an isolated pair of neutral C and Y atoms, lowest electronic state found, relative to the separate atoms
functional: scalar-relativistic PBE0
remark: not checked against measurements
pair potential V(r) at r = 0.9 Å: 64.15 eV
pair potential V(r) at r = 1 Å: 37.25 eV
pair potential V(r) at r = 1.1 Å: 20.98 eV
pair potential V(r) at r = 1.2 Å: 11.13 eV
pair potential V(r) at r = 1.3 Å: 5.165 eV
pair potential V(r) at r = 1.4 Å: 1.485 eV

free pair of neutral arsenic and tin atoms, lowest electronic state found, relative to the separated-atom limit
functional: scalar-relativistic r2SCAN
remark: not checked against measurements
pair potential V(r) at r = 0.3 Å: 9942.0 eV
pair potential V(r) at r = 0.35 Å: 6710.2 eV
pair potential V(r) at r = 0.4 Å: 4747.4 eV
pair potential V(r) at r = 0.45 Å: 3350.7 eV
pair potential V(r) at r = 0.5 Å: 2399.1 eV
pair potential V(r) at r = 0.6 Å: 1335.7 eV

free pair of neutral ruthenium and tungsten atoms, lowest electronic state found, relative to the separated-atom limit
functional: scalar-relativistic LDA
remark: not checked against measurements; lacks spin-orbit coupling, which matters here
pair potential V(r) at r = 1.1 Å: 126.6 eV
pair potential V(r) at r = 1.2 Å: 73.12 eV
pair potential V(r) at r = 1.3 Å: 40.13 eV
pair potential V(r) at r = 1.4 Å: 19.95 eV
pair potential V(r) at r = 1.5 Å: 7.754 eV
pair potential V(r) at r = 1.6 Å: 0.571 eV

free pair of neutral magnesium and chlorine atoms, lowest electronic state found, relative to the separated-atom limit
functional: scalar-relativistic Hartree-Fock
remark: not checked against measurements
pair potential V(r) at r = 0.125 Å: 10380.9 eV
pair potential V(r) at r = 0.15 Å: 7625.6 eV
pair potential V(r) at r = 0.2 Å: 4450.1 eV
pair potential V(r) at r = 0.25 Å: 2797.0 eV
pair potential V(r) at r = 0.3 Å: 1876.9 eV
pair potential V(r) at r = 0.35 Å: 1336.0 eV

isolated system of two neutral molybdenum atoms, lowest electronic state found, relative to the separated-atom limit
functional: scalar-relativistic ωB97M-V
remark: not checked against measurements
pair potential V(r) at r = 1.3 Å: 33.17 eV
pair potential V(r) at r = 1.4 Å: 17.11 eV
pair potential V(r) at r = 1.5 Å: 7.655 eV
pair potential V(r) at r = 1.6 Å: 2.391 eV
pair potential V(r) at r = 1.8 Å: -1.519 eV
pair potential V(r) at r = 2 Å: -2.140 eV

free pair of neutral arsenic and selenium atoms, lowest electronic state found, relative to the separated-atom limit
functional: scalar-relativistic ωB97M-V
remark: not checked against measurements
pair potential V(r) at r = 1.2 Å: 51.61 eV
pair potential V(r) at r = 1.3 Å: 32.43 eV
pair potential V(r) at r = 1.4 Å: 19.49 eV
pair potential V(r) at r = 1.5 Å: 10.79 eV
pair potential V(r) at r = 1.6 Å: 5.030 eV
pair potential V(r) at r = 1.8 Å: -0.988 eV

free pair of neutral sulfur and zinc atoms, lowest electronic state found, relative to the separated-atom limit
functional: scalar-relativistic PBE0
remark: not checked against measurements
pair potential V(r) at r = 1.1 Å: 40.77 eV
pair potential V(r) at r = 1.2 Å: 25.89 eV
pair potential V(r) at r = 1.3 Å: 15.95 eV
pair potential V(r) at r = 1.4 Å: 9.288 eV
pair potential V(r) at r = 1.5 Å: 4.889 eV
pair potential V(r) at r = 1.6 Å: 2.056 eV

free pair of neutral helium and fluorine atoms, lowest electronic state found, relative to the separated-atom limit
functional: scalar-relativistic PBE0
remark: not checked against measurements
pair potential V(r) at r = 0.6 Å: 24.66 eV
pair potential V(r) at r = 0.7 Å: 16.04 eV
pair potential V(r) at r = 0.8 Å: 11.21 eV
pair potential V(r) at r = 0.9 Å: 7.657 eV
pair potential V(r) at r = 1 Å: 5.063 eV
pair potential V(r) at r = 1.1 Å: 3.303 eV